First-principles data

[r2SCAN+rVV10] C20H23N3O6S2 in P1: mass density = 1.51 g/cm^3
[r2SCAN] monoclinic AuGa₃Y₂ in Cm: DOS at the Fermi level = 0.45 per eV per atom
[r2SCAN+rVV10] rhombohedral BaSe in R3m: avg. Bader charge (Ba) = 1.43 e, avg. Bader charge (Se) = -1.43 e
[r2SCAN] monoclinic CuO₁₁V₄ in Cm: μ_Cu = 0.66 μB
[r2SCAN] orthorhombic CuGa₂Ti₃ in Cmmm: stiffness matrix element C11 = 179 GPa, stiffness matrix element C12 = 88.0 GPa, stiffness matrix element C13 = 109 GPa, stiffness matrix element C22 = 179 GPa, stiffness matrix element C23 = 106 GPa, stiffness matrix element C33 = 169 GPa
[r2SCAN+rVV10 shifted to the HSE06 gap] orthorhombic Cs₃S₄V in Pnma: E_onset (direct absorption, α = 1/μm) = 2.96 eV, calculated absorption onset relative to the band gap = 0.08 eV, E_onset (direct absorption, α = 10/μm) = 3.07 eV, direct contribution to the absorption coefficient at 589 nm = 0.00 per μm, ideal solar cell efficiency η (thickness L = 0.5 μm, direct absorption) = 5.0 %
[r2SCAN] rhombohedral N₆NpZr₃ in R3̄: calculated band-gap energy = 1.38 eV
[r2SCAN] orthorhombic ErPtSi in Pnma: stiffness matrix element C44 = 93.9 GPa, stiffness matrix element C55 = 76.8 GPa, stiffness matrix element C66 = 56.2 GPa
[r2SCAN] hexagonal HfPdSn in P6₃mc: CIE 1976 lightness = 75, CIE a* = 1, yellowness (b*) = 2, C* = 2
[r2SCAN] tetragonal Ni₂P₄Zr₉ in P4/mbm: Zr 4d PDOS at EF (states/eV/Zr atom) = 1.14, Ni 3d PDOS at EF (states/eV/Ni atom) = 0.84, P 3p PDOS at EF (states/eV/P atom) = 0.13
[r2SCAN] LiTbSe2 in R-3m: volume = 23.3 Å3/atom
[HSE06] rhombohedral ordered Zr₀.₂₅Ti₀.₇₅Te₂ in R3̄m: calculated band-gap energy = 0.00 eV
[r2SCAN shifted to the HSE06 gap] monoclinic GeO₆PdSb in C2/c: long-wavelength limit of the optical refractive index n∞ = 2.55, ε∞ = 6.49, 589 nm refractive index = 3.25, long-wavelength refractive-index anisotropy = 0.144, refractive-index anisotropy at 589 nm = 0.454, E_onset (direct absorption, α = 1/μm) = 1.73 eV
[r2SCAN] orthorhombic B₄CrTi₃ in Pmmm: mean atoms-in-molecules (AIM) basin volume for Ti = 9.0 Å3, mean atoms-in-molecules (AIM) basin volume for Cr = 15.5 Å3, mean atoms-in-molecules (AIM) basin volume for B = 9.5 Å3
[r2SCAN] tetragonal BPrPt₃ in P4mm: Pr 5d PDOS at EF (states/eV/Pr atom) = 0.18, Pt 5d PDOS at EF (states/eV/Pt atom) = 0.051, B 2p PDOS at EF (states/eV/B atom) = 0.086
[r2SCAN] tetragonal MgZn₂Zr in P4/mmm: wavelength at the reflectance minimum = 710 nm, reflectivity at the dip wavelength = 45 %
[r2SCAN] monoclinic S₂Sc₆Se₃Zn in C2/m: product of resistivity and electron mean free path along the least favourable axis = 30.4 ×10⁻¹⁶ Ω m²
[r2SCAN+rVV10] BaAl2Sb2 in R-3m: ε2^inter(3 eV) = 17, ε2^inter(5 eV) = 8.1
[r2SCAN] hexagonal AgBa₂Sn₂Zn in P6̄m2: elastic shear modulus = 23.1 GPa, tensile modulus = 57.9 GPa, ν = 0.26, mass density = 5.84 g/cm^3, bulk modulus −V(∂P/∂V) = 38.3 GPa, elastic anisotropy index Aᵁ = 0.13
[r2SCAN] YAgAu in I4mm: ε2^inter(3 eV) = 10, ε2^inter(5 eV) = 6.6
[r2SCAN] rhombohedral AlCr₈HfNb₂ in R3m: mean atoms-in-molecules (AIM) basin volume for Hf = 13.6 Å3, mean atoms-in-molecules (AIM) basin volume for Nb = 14.9 Å3, mean atoms-in-molecules (AIM) basin volume for Cr = 13.7 Å3, mean atoms-in-molecules (AIM) basin volume for Al = 11.2 Å3
[r2SCAN] hexagonal AuCuMg₃PtY₃ in P6̄: Y-site Vzz = 4.48 ×10²¹ V/m², η of the EFG at Y = 0.11, Mg-site Vzz = -0.33 ×10²¹ V/m², η of the EFG at Mg = 0.59, Mg NQCC (absolute value) = 1.57 MHz, highest NQR transition frequency for Mg = 0.444 MHz
[r2SCAN+rVV10] tetragonal Se₂Ti₃ in I4/mmm: free-carrier plasma energy without interband screening = 2.95 eV, smallest eigenvalue of the unscreened plasma frequency tensor = 0.73 eV, lowest bulk plasmon energy = 8.20 eV, solar absorptance of an opaque sample = 57 %, luminous transmittance of a 10 nm thick film = 36 %, energy width ΔE of the hyperbolic window = 0.19 eV
[HSE06] Li2MgGeSe4 in Pmn21: calculated smallest direct gap = 2.83 eV, bandgap calculated with spin–orbit coupling (SOC) = 2.76 eV